Calculated properties

DFT-HSE06 run on Ga₂S₂Te (space group I4₁md), Nb substituting for Ga, 1 in 16 finished: length of lattice vector a = 7.195 Å, c-axis lattice parameter = 10.34 Å, mean dopant-site bond length (CN = 4) = 2.502 Å, relative change in mean atomic volume = 1.476 %
DFT-PBEsol run on CuZn2P2O8 (space group P-1) finished: maximum local spin moment = 0.624 μB
DFT-HSE06 run on KBa₂BiO₅ (space group Immm) finished: cell volume per atom = 19 A^3/atom
MACE-MPA-0 (machine-learned potential) run on CsCuSe₄ (space group P2₁2₁2₁), neutral Cu vacancy, 48-atom cell, from the pure elements finished: ΔE_f = 0.6 eV
DFT-PBEsol run on Rh₄Ni₃Ge (space group I4/mmm) finished: incompressibility = 244 GPa
DFT-r2SCAN run on Y2Co2Ga (space group C2/m), Hg substituting for Ga, 1 in 6 (remark: doubtful) finished: M_tot per cell = 10.64 μB
DFT (LDA) run on ordered Sn₀.₁₂₅Ge₀.₈₇₅ (space group R3), In substituting for Ge (site 1 of 3), 1 in 28 finished: substitution energy = 0.3 eV
DFT-PBEsol run on NiSe (space group P4₂/mnm), (101) facet, 9.3 Å film finished: E_vac − E_F = 5.1 eV
MGGAC run on InTiF₅ (space group Imm2) finished: computed E_g (direct) = 1.785 eV
AM05 run on RbLi₂SbBr₆ (space group R-3), Cd substituting for Sb, 1 in 4 finished: substitution energy = 0.5 eV
DFT-PBEsol run on ordered Sn₀.₇₅Ge₀.₂₅SSe, isolated sheet finished: computed widest DOS gap near the Fermi level E_F = 0.457 eV, computed highest occupied to lowest unoccupied eigenvalue gap = 0.457 eV
vdW-DF2 run on ordered CrGaSe₁.₅S₁.₅ (space group Cm) finished: cell volume per atom = 23 A^3/atom
DFT-r2SCAN run on NbCu₂Zn₃ (space group P4/mmm), Sn substituting for Zn (14-fold site), 1 in 12 finished: substitution energy = 0.6 eV
DD-r2SCANH run on Ga₂AlP₃ (space group Cm), neutral P vacancy (site 4 of 6), 36-atom cell finished: computed widest DOS gap near the Fermi level E_F = 0.973 eV, computed highest occupied to lowest unoccupied eigenvalue gap = 0.493 eV, M_tot per cell = 1 μB, maximum local spin moment = 0.198 μB
DFT-HSE06 run on Ca₃Ga₂O₆ (space group I4/mmm) finished: length of lattice vector a = 3.767 Å, c-axis lattice parameter = 19.00 Å, density = 4.381 g/cm3, average nearest-neighbor distance = 2.001 Å, smallest interatomic separation = 1.851 Å
DFT-PBEsol run on Mn₄Ag₃AuCu₄Al₄ (space group P-43m) finished: maximum local spin moment = 3.528 μB, E_MCA (positive: easy axis, negative: easy plane) = 0.000 meV/atom, magnetocrystalline anisotropy energy density (positive for an easy axis) = 0.000 MJ/m³, μ_orb of the most magnetic element = 0.004 μB, energy relative to the composition-weighted average of MnAuCuAl and MnAgCuAl in their F-43m forms = 1.250 meV/atom
r2SCAN+D3(BJ)-ATM run on AlNbO₄ (space group P2), F substituting for O (site 4 of 6), 1 in 24 finished: M_tot per cell = 1 μB
r2SCAN+D3(BJ)-ATM run on Ca2SiS4 (space group Fddd), Y substituting for Ca, 1 in 8 (remark: doubtful: the moment doesn't fit the electron count, so bands are partly filled on this k-mesh) finished: M_tot per cell = 0.704 μB, maximum local spin moment = 0.139 μB
DFT-HSE06 run on MgZr₂N₃ (space group Pnma), (001) facet, 9.5 Å film finished: computed E_gap = 0.0 eV
DFT-r2SCAN run on Ba₃Cr₂O₈ (space group R-3m) finished: DOS within ~0.4 eV of E_F = 0.396 states/eV per atom, spin polarization P close to the Fermi level = 100 %, maximum local spin moment = 0.974 μB
MGGAC run on Ti₂PtSi₂ (space group P4/mbm), (100) facet, 12.4 Å film finished: DOS within ~0.2 eV of E_F = 0.661 states/eV per atom
DFT-PBEsol run on Mn₂FeGe (space group F-43m), (110) facet, 8.0 Å film (remark: doubtful) finished: average nearest-neighbor distance = 2.382 Å, film thickness measured between the outermost atomic centers = 6.310 Å, smallest interatomic separation = 2.338 Å
r2SCAN+D3(BJ) run on RbGeO₆I (space group P312), (11-20) facet, 10.1 Å film (remark: doubtful: it includes the strain energy of another functional's geometry) finished: surface energy = 1.0 J/m²
SCAN run on LiNbO3-type MgTiO3 (space group R3c), Na substituting for Mg, 1 in 8 finished: M_tot per cell = 1 μB, maximum local spin moment = 0.121 μB
DD-r2SCANH run on CaCu₂SiS₄ (space group I-42m) finished: computed widest DOS gap near the Fermi level E_F = 3.160 eV, computed highest occupied to lowest unoccupied eigenvalue gap = 3.160 eV
TM run on LiSrCuF₆ (space group P312), neutral F vacancy, 27-atom cell, from the pure elements (remark: doubtful: it includes the strain energy of another functional's geometry) finished: ΔE_f = 2.2 eV
optB86b-vdW run on ScPtGa (space group P-62m) (remark: doubtful: it includes the strain energy of another functional's geometry) finished: formation energy from the elements = -1.1 eV atom⁻¹
r2SCAN+SOC run on In2AlN2As (space group Imm2) finished: cell volume per atom = 17 A^3/atom
r2SCAN+SOC run on MgTa₂S₄ (space group Imm2), P substituting for S (4-fold site), 1 in 20 (remark: doubtful: it includes the strain energy of another functional's geometry) finished: substitution energy = 1.6 eV
DFT-HSE06 run on ordered Sr₂Mg₀.₅Zn₀.₅Sb₀.₅As₁.₅ (space group Cm) finished: energy relative to the composition-weighted average of Sr₄MgZnSb₄ and Sr₄MgZnAs₄ in their Cm forms = 7.929 meV/atom
BEEF-vdW run on BaAu₂Sn (space group P6₃/mmc), In substituting for Sn, 1 in 8 (remark: doubtful: it includes the strain energy of another functional's geometry) finished: substitution energy = 0.1 eV
Stillinger-Weber (force field) run on Cd₂HgS₃ (space group Cmc2₁) finished: cell volume per atom = 25 A^3/atom